DFT results

r2SCAN meta-GGA gives substitutional Mg on the Pd site in cubic In₇Pd₃ (Im3̄m, #229) (1/12 substitution) a substitution energy E_sub of 1.67 eV.
PET-OMat-S (machine-learned potential) predicts that substitutional N on the S site (3-fold site) in rhombohedral Ti₄MgS₈ (R3̄m, #166) (1/32 substitution) has a substitution energy E_sub of 0.51 eV.
DFT-LDA gives substitutional Ta on the Al site in rhombohedral AlBiO₃ (1/8 substitution) (remark: doubtful: it includes the strain energy of another functional's geometry) a substitution energy E_sub of 2.58 eV.
DFT-LDA predicts that substitutional Se on the O site (next to 4 Mg and 2 Zn) in monoclinic ZnMgO₂ (P2/m, #10) (1/16 substitution) (remark: doubtful: it includes the strain energy of another functional's geometry) has a substitution energy E_sub of 6.34 eV.
DFT (PBEsol) predicts that substitutional Ge on the As site (next to 2 Al and 2 In) in orthorhombic AlIn₂As₃ (C222₁, #20) (1/12 substitution) (remark: doubtful: it relaxed to a cell whose proportions differ from the given one's by over 8%) has a substitution energy E_sub of 1.41 eV.
rev-vdW-DF2 gives substitutional Te on the Sb site (site 2 of 2) in orthorhombic Ga₄In₄As₅Sb₃ (Amm2, #38) (1/6 substitution) (remark: doubtful: it includes the strain energy of another functional's geometry) a substitution energy E_sub of -0.19 eV.
r2SCAN meta-GGA gives Pb substituting for Si in HfCu2Si2 (I4/mmm) (1 in 10) a substitution energy E_sub of 2.75 eV.
PET-OMat-S (machine-learned potential) gives substitutional I on the Se site in rhombohedral Sn₂Co₃Se₂ (R3̄m, #166) (1/8 substitution) a substitution energy E_sub of 1.61 eV.
DFT-LDA gives Mg substituting for Zn in Zn2SiO4 (I-42d) (1 in 8) (remark: doubtful: it includes the strain energy of another functional's geometry) a substitution energy E_sub of -2.82 eV.
DFT (PBEsol) predicts that substitutional C on the P site in tetragonal ZrP₂S₆ (P4₂/m, #84) (1/8 substitution) has a substitution energy E_sub of 2.49 eV.
PET-OMat-S (machine-learned potential) predicts that substitutional Mn on the Co site in cubic AlFeCo₂ (Fm3̄m, #225) (1/16 substitution) has a substitution energy E_sub of 0.70 eV.
r2SCAN meta-GGA gives Mg substituting for Sn in IrSn (P-3m1) (1 in 18) a substitution energy E_sub of 0.73 eV.